{"formula": "ZnTl2F4", "sg": "I4/mmm, tetragonal", "case": "(100)-oriented surface, 4.1 Å film", "xc": "HISS", "remark": "doubtful: it includes the strain energy of another functional's geometry", "surface energy [J/m²]": 0.20}
{"formula": "Ag2Au4Ca", "sg": "I4/mmm, tetragonal", "case": "(101)-oriented surface, 8.5 Å film", "xc": "HSE06 hybrid DFT", "remark": "doubtful: it includes the strain energy of another functional's geometry", "surface energy [J/m²]": 0.82}
{"formula": "Pd2Pt3", "sg": "I4/mmm, tetragonal", "case": "(110)-oriented surface, 5.8 Å film", "xc": "HSE06 hybrid DFT", "remark": "doubtful: it includes the strain energy of another functional's geometry", "surface energy [J/m²]": 1.82}
{"formula": "In3Ga4Ge2", "sg": "P-62m", "case": "(10-10) surface, 18.8 Å film", "xc": "GGA-PBEsol", "surface energy [J/m²]": 0.57}
{"formula": "Ca5Pd4Ag", "sg": "P4/mmm", "case": "(101) surface, 10.3 Å film", "xc": "PET-OMat-S (machine-learned potential)", "surface energy [J/m²]": 0.93}
{"formula": "ordered Na0.5Li0.5O", "sg": "P63/mmc, hexagonal", "case": "(11-20)-oriented surface, 4.9 Å film", "xc": "r2SCAN+D4", "surface energy [J/m²]": 0.94}
{"formula": "NbTa2", "sg": "I4/mmm, tetragonal", "case": "(100)-oriented surface, 11.5 Å film", "xc": "MACE-MPA-0 (machine-learned potential)", "surface energy [J/m²]": 2.42}
{"formula": "ZnHg3CdSe5", "sg": "Imm2, orthorhombic", "case": "(010)-oriented surface, 8.5 Å film", "xc": "r2SCAN+D4", "remark": "doubtful: it includes the strain energy of another functional's geometry", "surface energy [J/m²]": 0.33}
{"formula": "In5Ti2", "sg": "P4/mbm, tetragonal", "case": "(100)-oriented surface, 14.9 Å film", "xc": "PET-OMat-S (machine-learned potential)", "surface energy [J/m²]": 0.99}
{"formula": "SrCaRhGa", "sg": "R3m", "case": "(11-20) surface, 6.4 Å film", "xc": "PET-OMAD-S (machine-learned potential)", "surface energy [J/m²]": 0.73}
{"formula": "ZnRhSr", "sg": "P4/nmm, tetragonal", "case": "(100)-oriented surface, 9.0 Å film", "xc": "r2SCAN+rVV10+SOC", "surface energy [J/m²]": 1.05}
{"formula": "SnAg6Mg8", "sg": "R-3, rhombohedral", "case": "(10-11)-oriented surface, 12.8 Å film", "xc": "optPBE-vdW", "remark": "doubtful: it includes the strain energy of another functional's geometry", "surface energy [J/m²]": 0.92}
{"formula": "Al8In", "sg": "I4/mmm, tetragonal", "case": "(100)-oriented surface, 4.4 Å film", "xc": "HSE06 hybrid DFT", "remark": "doubtful: it includes the strain energy of another functional's geometry", "surface energy [J/m²]": 1.02}
{"formula": "GaBiO3", "sg": "Pcca, orthorhombic", "case": "(001)-oriented surface, 9.9 Å film", "xc": "GGA-PBEsol", "surface energy [J/m²]": 1.26}
{"formula": "AuAg", "sg": "Pmma", "case": "(001) surface, 10.0 Å film", "xc": "r2SCAN+rVV10+SOC", "remark": "doubtful: it includes the strain energy of another functional's geometry", "surface energy [J/m²]": 1.26}
{"formula": "ordered AlP0.6Sb0.4", "sg": "Imm2, orthorhombic", "case": "(100)-oriented surface, 8.1 Å film", "xc": "PET-OMAD-S (machine-learned potential)", "surface energy [J/m²]": 0.76}
{"formula": "AlNiLaMg", "sg": "Cmc21, orthorhombic", "case": "(110)-oriented surface, 7.9 Å film", "xc": "SevenNet-l3i5 (machine-learned potential)", "surface energy [J/m²]": 0.86}
{"formula": "InGa4P5", "sg": "I-4m2", "case": "(100) surface, 7.8 Å film", "xc": "mBEEF", "remark": "doubtful: it includes the strain energy of another functional's geometry", "surface energy [J/m²]": 0.78}
{"formula": "BiInMg2", "sg": "Pmmn, orthorhombic", "case": "(100)-oriented surface, 8.0 Å film", "xc": "r2SCAN+D4+SOC", "surface energy [J/m²]": 0.36}
{"formula": "MoTa3", "sg": "P4/nmm, tetragonal", "case": "(001)-oriented surface, 13.0 Å film", "xc": "HSE12s", "remark": "doubtful: it includes the strain energy of another functional's geometry", "surface energy [J/m²]": 2.78}
{"formula": "MnBa3N3", "sg": "P63/m, hexagonal", "case": "(0001)-oriented surface, 10.9 Å film", "xc": "optPBE-vdW", "remark": "doubtful: it includes the strain energy of another functional's geometry", "surface energy [J/m²]": 0.55}
{"formula": "PtCaSi", "sg": "Pnma, orthorhombic", "case": "(010)-oriented surface, 6.5 Å film", "xc": "SevenNet-l3i5 (machine-learned potential)", "surface energy [J/m²]": 0.81}
{"formula": "AlCu3Ag4", "sg": "R3m, rhombohedral", "case": "(11-20)-oriented surface, 4.2 Å film", "xc": "GGA-PBEsol", "surface energy [J/m²]": 1.33}
{"formula": "D019 Ir3W", "sg": "P63/mmc, hexagonal", "case": "(10-10)-oriented surface, 9.5 Å film", "xc": "r2SCAN meta-GGA", "surface energy [J/m²]": 3.14}